Simulation summary

Crystal	Case	Method	Remark	Result
BaSnO3 with the perovskite structure	(111) film at 0% biaxial strain, space group Pm-3m, pseudocubic axes a ≤ b ≤ c	PBEsol on r²SCAN+rVV10 geometries	not checked against measurements	mean Born effective charge Z*_aa of Ba 2.78 e; average Born dynamical charge of Ba along b 2.78 e; mean Ba Born charge Z* parallel to the c axis 2.77 e; mean Born effective charge Z*_aa of Sn 4.44 e; average Born dynamical charge of Sn along b 4.44 e; mean Sn Born charge Z* parallel to the c axis 4.44 e
BaTiO3 with the perovskite structure	(001) thin film at a biaxial misfit strain of +2%, Amm2 symmetry, a ≤ b in pseudocubic notation	PBEsol on r²SCAN+rVV10 geometries	not checked against measurements	mean Born effective charge Z*_aa of Ba 2.83 e; average Born dynamical charge of Ba along b 2.83 e; mean Ba Born charge Z* parallel to the c axis 2.73 e; mean Born effective charge Z*_aa of Ti 5.49 e; average Born dynamical charge of Ti along b 5.50 e; mean Ti Born charge Z* parallel to the c axis 6.80 e
perovskite SrTiO3 with 1 Ba for Sr in 4 formula units	(111) film at -2% biaxial strain, space group Pm, pseudocubic axes a ≤ b ≤ c	PBEsol on r²SCAN+rVV10 geometries	not checked against measurements; for one orientation of the dopants	mean Born effective charge Z*_aa of Ba 2.75 e; average Born dynamical charge of Ba along b 2.78 e; mean Ba Born charge Z* parallel to the c axis 2.78 e; mean Born effective charge Z*_aa of Sr 2.57 e; average Born dynamical charge of Sr along b 2.57 e; mean Sr Born charge Z* parallel to the c axis 2.57 e
8-formula-unit BaTiO3 perovskite supercell with 1 Ga substituted for Ti and 1 F for O	most stable configuration found, fully relaxed, monoclinic Cm, pseudocubic a ≤ b ≤ c	PBEsol on r²SCAN+rVV10 geometries	not checked against measurements	mean Born effective charge Z*_aa of Ba 2.75 e; average Born dynamical charge of Ba along b 2.75 e; mean Ba Born charge Z* parallel to the c axis 2.90 e; mean Born effective charge Z*_aa of Ti 6.49 e; average Born dynamical charge of Ti along b 6.49 e; mean Ti Born charge Z* parallel to the c axis 5.40 e
Y-substituted BaTiO3 perovskite (2 Y replacing Ti, 1 O vacancy, 8-f.u. cell)	most stable configuration found, fully relaxed, P1 symmetry, pseudocubic a ≤ b ≤ c	PBEsol on r²SCAN+rVV10 geometries	not checked against measurements	mean Born effective charge Z*_aa of Ba 2.72 e; average Born dynamical charge of Ba along b 2.73 e; mean Ba Born charge Z* parallel to the c axis 2.84 e; mean Born effective charge Z*_aa of Y 4.65 e; average Born dynamical charge of Y along b 4.67 e; mean Y Born charge Z* parallel to the c axis 4.89 e
Ba2ZrO4 (Ruddlesden-Popper)	film orientation: (001), biaxial strain: 0%, space group: I4/mmm, axes: ideal Ruddlesden-Popper cell with a ≤ b	PBEsol on r²SCAN+rVV10 geometries	not checked against measurements; functionals give different space groups	mean Born effective charge Z*_aa of Ba 2.54 e; average Born dynamical charge of Ba along b 2.54 e; mean Ba Born charge Z* parallel to the c axis 3.01 e; mean Born effective charge Z*_aa of Zr 5.92 e; average Born dynamical charge of Zr along b 5.92 e; mean Zr Born charge Z* parallel to the c axis 5.16 e
Ruddlesden-Popper Sr2TiO4 with 4 Ba for Sr in 4 formula units	lowest arrangement found, stress-free, space group P4/nmm, the ideal Ruddlesden-Popper cell's axes a ≤ b	PBEsol on r²SCAN+rVV10 geometries	not checked against measurements	mean Born effective charge Z*_aa of Ba 2.73 e; average Born dynamical charge of Ba along b 2.73 e; mean Ba Born charge Z* parallel to the c axis 2.77 e; mean Born effective charge Z*_aa of Sr 2.36 e; average Born dynamical charge of Sr along b 2.36 e; mean Sr Born charge Z* parallel to the c axis 2.79 e
perovskite cell of 8 SrTiO3 units with 6 of its strontium atoms replaced by barium	one fully relaxed SQS supercell, Cm symmetry, a_pc ≤ b_pc ≤ c_pc	PBEsol on r²SCAN+rVV10 geometries	not checked against measurements	mean Born effective charge Z*_aa of Ba 2.79 e; average Born dynamical charge of Ba along b 2.78 e; mean Ba Born charge Z* parallel to the c axis 2.78 e; mean Born effective charge Z*_aa of Sr 2.57 e; average Born dynamical charge of Sr along b 2.61 e; mean Sr Born charge Z* parallel to the c axis 2.61 e
Ba2TiO4 (Ruddlesden-Popper)	stress-free, space group Cmcm, the ideal Ruddlesden-Popper cell's axes a ≤ b	PBEsol on r²SCAN+rVV10 geometries	not checked against measurements; functionals give different space groups	mean Born effective charge Z*_aa of Ba 2.69 e; average Born dynamical charge of Ba along b 2.69 e; mean Ba Born charge Z* parallel to the c axis 2.88 e; mean Born effective charge Z*_aa of Ti 6.45 e; average Born dynamical charge of Ti along b 6.45 e; mean Ti Born charge Z* parallel to the c axis 4.93 e